Simulation summary

* clean anatase TiO2(101), Si atom (in ClH2Si; bonded to 2 H and Cl, and to O of the surface) of reacted SiH2Cl2 (split into ClH2Si (on O and Ti) and Cl (on Ti)), θ = 0.86 nm⁻²: HSE06 ΔSCF on r2SCAN+rVV10 geometries (remark: not checked against measurements; other products may be lower) Si 2p3/2 CLS (reference: Si bonded to 2 H and 2 Cl in SiH2Cl2 gas) -1.53 eV
* Cu(dmap)2 + OH → Cu(CH3N(CH2)CH2CH(CH3)O)(dmap) + H2O in the gas phase, dmap: 1-dimethylamino-2-propoxide: transition-state theory with Eckart tunneling on PW6B95-D3(BJ)//ωB97X-D3(BJ) (remark: not checked against measurements; spin-contaminated; overstated, as the saddle lies below the reactants) decadic logarithm of the reaction rate constant in cm³ per molecule per second at 100 °C in the high-pressure limit -10.8, decadic logarithm of the reaction rate constant in cm³ per molecule per second at 200 °C in the high-pressure limit -11.5, decadic logarithm of the reaction rate constant in cm³ per molecule per second at 300 °C in the high-pressure limit -11.9, decadic logarithm of the reaction rate constant in cm³ per molecule per second at 400 °C in the high-pressure limit -12.2
* monoclinic gallium(III) oxide, Ge substitutional on Ga adjacent to a Mg substitutional on Ga, charge +1, spin 1/2, on the Ga site with 4 O at a mean 1.84 Å and the Ga site with 6 O at a mean 2.00 Å, about C1 symmetry, nucleus: Ga with 4 O at 1.82 to 1.90 Å, 1.9 Å from the atom with the most spin, the higher in isotropic coupling's size of 2 such: PBEsol on HSE06 geometries ⁶⁹Ga quadrupole coupling constant 25.0 MHz, N↑ − N↓ in the atom's Voronoi cell -0.003 electrons
* P21/c HfO2 with 12.5% of the cations replaced by La, charge-balanced by O vacancies at 3.12% site concentration, Hf28La4O62 SQS supercell, one configuration, matched to the polar phase's (001) plane at -2% biaxial strain, own lowest-energy orientation: r²SCAN (remark: not checked against measurements; the polar phase is strongly distorted) ΔE vs. polar Pca21 film -2.2 meV per formula unit
* non-crystalline In–Ga–Zn oxide with [In]:[Ga]:[Zn] = 4:1:1, In atom (bonded to 6 O at 2.10 to 2.28 Å), undefected host, quenched structure no. 5: HSE06 on r2SCAN geometries (remark: such values missed their lab check, which had only other elements; a learned potential made the glass) ¹¹⁵In NQCC (C_Q) -216 MHz
* clean m-HfO2(-111), N atom (bonded to 2 C and Sn; one of 2 alike) of intact adsorbed Sn(NMe2)4, θ = 0.76 nm⁻²: r2SCAN+rVV10 length of the N–C bond 1.44 Å, length of the N–Sn bond 2.07 Å, height h above the top non-H atom of the adsorbate-free slab 2.7 Å
* aqueous conversion of [Sc(NH2O)(H2O)5]²⁺ (distorted pentagonal bipyramidal, singlet, ligand bound by 1 O on N and 1 amine N) to [Sc(NH2O)(H2O)6]²⁺ (dodecahedral, singlet, ligand bound by 1 O on N and 1 amine N), balanced by liquid water; ligand, in any protonation state: hydroxylamine: PBE0-D3(BJ)/SMD//B3LYP-D4 with no outer waters (remark: not checked against measurements) ΔG⦵ at 25 °C 16.1 kJ mol⁻¹
* substitutional nitrogen impurity (N_O) in an amorphous oxide of In and Zn in the atomic ratio 1:2, O site, original bond lengths Zn–O 2.00 Å, In–O 2.08 Å, Zn–O 2.09 Å, In–O 2.09 Å, EF at the CBM, referenced to ½N2 and ½O2: HSE (remark: a learned potential made the glass; not checked against measurements, and a related check on crystals missed; one site in one model; may include the glass's own relaxation; a lower form of another sort isn't counted) E_form, charge state -1 4.04 eV
* titanium disilicide in Cmcm, Al substitutional on Ti, chemical-potential range limited by precipitation of the pure elements or by vacancies forming spontaneously, without other compounds as competing phases: optB86b-vdW on r2SCAN geometries (remark: not checked against measurements) Al impurity formation energy in the Ti-rich limit, referenced to bulk Al 3.62 eV, Al impurity formation energy in the Si-rich limit, referenced to bulk Al 1.92 eV
* PtSSe-on-PtS2 bilayer, with the PtSSe layer ordered Se-Pt-S upward, going from AbC AbC to AbC BcA stacking by sliding, anion positions in capital letters, lowest plane first, strained to remove the lattice mismatch: optB86b-vdW (remark: not checked against measurements; sensitive to the choice of valence shells) binding energy between the layers in AbC AbC stacking 24.01 meV/Å^2, sliding energy barrier from AbC AbC stacking 39.36 meV per unit cell, sliding barrier per area out of AbC AbC stacking 3.543 meV/Å^2, sliding barrier relative to AbC BcA stacking 10.24 meV per unit cell, ideal interlayer shear strength for sliding from AbC AbC stacking 848 MPa
* zinc blende gallium arsenide in F-43m, S substitutional on As adjacent to interstitial H, M_tot = 0 μ_B at q = +2, M_tot = 1 μ_B at q = +1, metastable state at q = +1: DD-r2SCAN (remark: one charge is never the lowest (negative U); the pair isn't bound at some charges; such values missed their lab check) free-to-bound emission linewidth at 0 K (hole capture in charge state +1) 0.20 eV
* wurtzite aluminum nitride, Co substitutional on Al, charge 0, spin 2, about Cs symmetry, nucleus: Al with 4 N at 1.89 to 1.90 Å, 3.11 Å from the atom with the most spin, mean of 2 alike: HSE (remark: the isotropic part lacks core polarization) isotropic hyperfine parameter a for ²⁷Al 3.56 MHz, axial part b of the aluminum-27 hyperfine interaction (A∥ = A_iso + 2b) 0.76 MHz
* zirconium silicate in I4_1/amd, interstitial Mg: DD-RSH-CAM nearest-neighbour Mg–O distance, charge state +2 1.89 Å, nearest-neighbour Mg–O distance, charge state +1 1.90 Å, nearest-neighbour Mg–O distance, charge state 0 1.85 Å
* Te-In-In-Se-Se-In-In-Te (bottom to top) In2SeTe bilayer of GaSe-type layers in AbbA BccB stacking, atomic planes listed from the bottom, A/B/C for anions and a/b/c for cations: rev-vdW-DF2 (remark: not checked against measurements) E_VBM − E_vac (top side) -5.371 eV, conduction band minimum relative to the top vacuum level -4.606 eV
* germanium in Fd-3m, ordered alloy with carbon at a site fraction x = 1/16 on the germanium sublattice, electrically neutral F-43m cell of Ge15C, shear loading along [11-2] on (111), fully relaxed apart from the imposed shear: r²SCAN (remark: on a k-mesh that may miss the band edges) calculated E_LUMO − E_HOMO (shear strain = 0%, zero if carrier-doped by the guest) 0.00 eV, calculated E_LUMO − E_HOMO (shear strain = 1.4%, zero if carrier-doped by the guest) 0.00 eV, calculated E_LUMO − E_HOMO (shear strain = 3.5%, zero if carrier-doped by the guest) 0.00 eV, calculated E_LUMO − E_HOMO (shear strain = 7%, zero if carrier-doped by the guest) 0.00 eV, calculated E_LUMO − E_HOMO (shear strain = 10.5%, zero if carrier-doped by the guest) 0.00 eV, calculated E_LUMO − E_HOMO (shear strain = 14%, zero if carrier-doped by the guest) 0.00 eV
* interstitial O near the interface of amorphous HfO2 on amorphous InGa3Zn2O8, 0.1 Å into the amorphous HfO2 from interface 2, bonded to 1 In + 2 O at charge +2, bonded to 2 Ga + 1 In + 1 Zn at charge -2: HSE (remark: one site in one model; the defect moves or rebonds away from this site; its depth differs with its charge; this method missed its lab check) effective correlation energy U_eff at charge state +1 0.57 eV, effective correlation energy U_eff at charge state 0 1.78 eV